compound  symmetry  functional  G [GPa]  Young's modulus of elasticity [GPa]
SmPdSn  Pnma, no. 62  r²SCAN  40  104
MgGeN2  I-42d  r²SCAN  87  222
TiW₂O₈  C2/c, no. 15  r²SCAN  50  132
ZnIn₂Se₄  I4̄, no. 82  r2SCAN+rVV10  20  51
NO₃Cl  P2₁2₁2₁, no. 19  r2SCAN+D4  4  10
Ag4CdIn  F-43m  r²SCAN  17  47
Pd₂Te₃  R3̄m, no. 166  r2SCAN+rVV10  28  73
ordered BeSe₀.₅S₀.₅  P4̄m2, no. 115  r²SCAN  63  153
CuInSiTe4  I-4  r2SCAN+rVV10  21  53
CeIr2Ge2  P4/nmm  r²SCAN  61  163
KSnAs  P6₃mc, no. 186  r2SCAN+rVV10  20  49
Mg2Co5B4  Fmmm  r²SCAN  102  258
CaY₂Te₄  Pnma, no. 62  r²SCAN  21  54
TlBiP₂Se₆  P2₁/c, no. 14  r2SCAN+rVV10  13  32
Fe₃Co₅  P4/mmm, no. 123  r²SCAN  99  255
CsTlO₂  R3̄m, no. 166  r2SCAN+rVV10  27  74
ZrW₇  P4/mmm, no. 123  r²SCAN  124  324
K₂TlGdI₆  C2, no. 5  r2SCAN+rVV10  4  10
Pr₂Ni₃Ge₅  Ibam, no. 72  r²SCAN  62  157
Lu3Sb2Se  Immm  r²SCAN  47  115
Sr6Nb7O21  R-3  r2SCAN+rVV10  101  260
RbNdTe₄  P4/nbm, no. 125  r²SCAN  16  41
brannerite-type ZnV2O6  C2/m  r2SCAN+U  38  94
CuInGeSe₄  I4̄, no. 82  r2SCAN+rVV10  20  52
CeAgPO  R3̄m, no. 166  r2SCAN+rVV10  57  146
Pr₃CdN  Pm3̄m, no. 221  r²SCAN  46  115
Hf4C3N  R-3m  r²SCAN  201  476
NdBi₃O₄Cl₄  Pmm2, no. 25  r²SCAN  32  79
CuMgO₂  Cmme, no. 67  r2SCAN+U  93  235
BaB4S7  Pmn21  r2SCAN+rVV10  57  135
Y₃Cu₂Ga  P3̄m1, no. 164  r²SCAN  36  93
HgGa2Se3  C2/m  r²SCAN  10  26